Computed values

crystal  symmetry  case  method  result
BaVF$_{6}$  R-3  (11-20) surface, t$_{film}$ = 7.4 Å  r2SCAN  mean distance to the nearest neighbour 1.955 Å; distance between the film's outermost nuclei 6.295 Å; shortest distance between two atoms 1.792 Å
WP2  C2/m  Ta substituting for W, 1 in 12  PBEsol  density of states within about 0.4 eV of the Fermi level 0.323 states/eV per atom
L21 TiCo$_{2}$Al  -  tantalum dopant on a titanium site, 1 out of 8  PBEsol+DMFT  largest lasting moment of a d shell in the paramagnet 0.386 μB; largest instantaneous moment of a d shell 1.582 μB
Ti$_{5}$VGa$_{6}$  Immm  (001) surface, t$_{film}$ = 17.5 Å  BLYP  density of states within about 0.2 eV of the Fermi level 0.739 states/eV per atom